At the DFT-r2SCAN level, Si_In at the perfect screw dislocation in indium phosphide (#216) (Burgers vector 1/2⟨110⟩, line along ⟨110⟩, core structure: glide set, reconstructed with a double period, one defect per 16.7 Å of line) shows a d_NN(Si), bulk, q = +1 of 2.31 Å and a Löwdin charge of Si in the bulk, charge state +1 of 0.48 e.
According to DFT-r2SCAN, Si on C's site at the Si core of the Frank partial of vacancy type in SiC (P63mc) (4H polytype, Burgers vector 1/4[0001], line along ⟨11-20⟩, fault plane (0001), lowest core structure found, one defect per 12.3 Å of line) has a nearest-neighbor distance of Si at the dislocation core, charge state 0 of 2.22 Å, a q_Löwdin(Si) at the dislocation core, defect charge q = 0 of -0.15 e, a distance r from the core center, most stable site, charge state 0 of 2.6 Å and an excess Voronoi volume of its most stable site in the clean dislocation core, for charge state 0 of 19.3 %.
At the DFT-r2SCAN level, Si_As at the perfect screw dislocation in gallium arsenide (#216) (Burgers vector 1/2⟨110⟩, line along ⟨110⟩, core structure: glide set, reconstructed with a double period, one defect per 16.0 Å of line) shows a nearest-neighbor distance of Si at the dislocation core, charge state -1 of 2.36 Å, a q_Löwdin(Si) at the dislocation core, defect charge q = -1 of 0.06 e, a distance r from the core center, most stable site, charge state -1 of 0.7 Å and an excess Voronoi volume of its most stable site in the clean dislocation core, for charge state -1 of 5.6 %.
According to DFT-r2SCAN, As-site Si at the 90° Al-core Shockley partial in aluminum arsenide (#216) (Burgers vector 1/6⟨112⟩, line along ⟨110⟩, glide plane (111), core structure: glide set, with the double-period reconstruction, one defect per 16.1 Å of line) has a nearest-neighbor distance of Si at the dislocation core, charge state +1 of 2.40 Å, a q_Löwdin(Si) at the dislocation core, defect charge q = +1 of -0.32 e, a distance r from the core center, most stable site, charge state +1 of 0.3 Å and an excess Voronoi volume of its most stable site in the clean dislocation core, for charge state +1 of 2.1 %.